Simulation summary

monoclinic Cu4 O10 Rh5 [C2/m, #12] / DFT-r2SCAN / E_form: -0.79 eV atom⁻¹
NbICl [P-1] / r2SCAN+rVV10 / site magnetic moment (max.): 0.67 μ_B / saturation magnetic polarisation Js: 0.00 T / ferromagnetic stabilization energy relative to the lowest competing magnetic order: -2 meV per magnetic atom
Si2Te3I2 [P-1] / r2SCAN+D4 / magnetic moment per atom: 0.00 μ_B/atom
rhombohedral As2 Au3 K1 Na2 [R-3m, #166] / derived from HSE06 under pressure (with r2SCAN's cells and pressures) / magnitude of the derivative of the HSE06 energy gap with respect to ln V: 4.70 eV
Ca5Sb2Te3Cl10 [P-3m1] / r2SCAN+rVV10 / density ρ: 3.39 g/cm^3 / decomposition energy ΔEd (compound minus competing phases): 28 meV/atom / atomisation energy per atom: 3.97 eV atom⁻¹
cubic Al4 Ca1 Na1 [F-43m, #216] / DFT-r2SCAN / density ρ: 2.27 g/cm^3 / decomposition energy ΔEd (compound minus competing phases): 21 meV/atom / atomisation energy per atom: 3.08 eV atom⁻¹ / density of states at the Fermi energy: 0.60 per eV per atom
tetragonal Ruddlesden-Popper Sr3Hf2O7 / r2SCANh / theoretical direct band gap: 5.30 eV / theoretical Eg (with SOC): 5.12 eV / density ρ: 6.92 g/cm^3 / decomposition energy ΔEd (compound minus competing phases): 27 meV/atom
MgVO2(OH)2 [P21/c] / r2SCAN+D3 / magnetic moment per atom: 0.12 μ_B/atom
orthorhombic Ge1 In2 P2 [Imm2, #44] / DFT-HSE06 / theoretical energy band gap: 1.10 eV
monoclinic H2 Mg1 Mn1 O4 [C2/c, #15] / DFT-PBE / site magnetic moment (max.): 2.39 μ_B / saturation magnetic polarisation Js: 0.00 T / ferromagnetic stabilization energy relative to the lowest competing magnetic order: -11 meV per magnetic atom
AcAg3(PO4)3 [Fm-3c] / DFT-r2SCAN / site magnetic moment (max.): 0.41 μ_B / saturation magnetic polarisation Js: 0.00 T / ferromagnetic stabilization energy relative to the lowest competing magnetic order: -65 meV per magnetic atom
tetragonal Ba1 La1 Mo1 O4 [I4mm, #107] / DFT-r2SCAN / volume: 15.2 Å³/atom
monoclinic Bi1 Ge1 O6 Ta1 [Cc, #9] / r2SCAN+rVV10 / E_form: -2.25 eV atom⁻¹
tetragonal O4 Os1 Tl1 [I41/a, #88] / DFT-r2SCAN / magnetic moment per atom: 0.00 μ_B/atom
tetragonal Ba2 O11 Ra3 Zr3 [P4/mmm, #123] / DFT-r2SCAN / E_form: -3.37 eV atom⁻¹
rhombohedral Cs2 F6 Mn1 Ni1 [R-3m, #166] / DFT-r2SCAN / E_form: -2.79 eV atom⁻¹
orthorhombic O8 Rh2 Sb1 Ta1 [Imm2, #44] / DFT-r2SCAN / density ρ: 7.97 g/cm^3 / atomisation energy per atom: 5.37 eV atom⁻¹
orthorhombic Cr1 O4 Ti1 [Cmmm, #65] / DFT-HSE06 / Eg (HSE06): 1.22 eV
tetragonal Co1 Ni5 Sn4 Zr4 [P-42m, #111] / DFT-PBEsol / theoretical energy band gap: 0.00 eV
rhombohedral Fe1 O6 Sc1 Y2 [R3, #146] / r2SCAN+U / volume: 12.3 Å³/atom
hexagonal Ba1 Li1 Sb1 [P63/mmc, #194] / DFT-HSE06 / E_form: -1.11 eV atom⁻¹
Ba2MnRu3As4 [P4/nmm] / DFT-r2SCAN / density ρ: 7.05 g/cm^3 / decomposition energy ΔEd (compound minus competing phases): 1 meV/atom / atomisation energy per atom: 4.62 eV atom⁻¹ / density of states at the Fermi energy: 0.27 per eV per atom
tetragonal Ba2 Ir1 O5 [P4/mmm, #123] / r2SCAN+rVV10 / density ρ: 6.80 g/cm^3 / atomisation energy per atom: 5.32 eV atom⁻¹
rhombohedral Bi1 Na1 O6 Ti2 [R3, #146] / DFT-HSE06 / E_form: -2.49 eV atom⁻¹
trigonal Li2 O4 Si1 Sr1 [P3121, #152] / DFT-HSE06 / theoretical energy band gap: 6.47 eV
tetragonal As1 K1 Mg1 [P4/nmm, #129] / DFT-PBE / volume: 27.5 Å³/atom
cubic Na2 O6 Sb1 Ta1 [Fm-3m, #225] / DFT-PBE / bulk modulus B: 175 GPa
orthorhombic As1 Mn1 Ni1 [Cmc21, #36] / DFT-r2SCAN / density ρ: 7.44 g/cm^3 / decomposition energy ΔEd (compound minus competing phases): 42 meV/atom / atomisation energy per atom: 3.96 eV atom⁻¹ / density of states at the Fermi energy: 0.26 per eV per atom
Au2MnSn [Fm-3m] / DFT-PBE / site magnetic moment (max.): 4.06 μ_B / saturation magnetic polarisation Js: 0.64 T / absolute value of the spin polarization at EF: 43 % / ferromagnetic stabilization energy relative to the lowest competing magnetic order: 58 meV per magnetic atom
DyTaRh6 [Fm-3m] / DFT-r2SCAN (remark: 4f moments left out) / magnetic moment per atom: 0.00 μ_B/atom
tetragonal B2 Nb2 Ru1 [P4/mbm, #127] / DFT-r2SCAN / magnetic moment per atom: 0.00 μ_B/atom
Ge2ClF7 [R3m] / DFT-HSE06 / theoretical energy band gap: 6.23 eV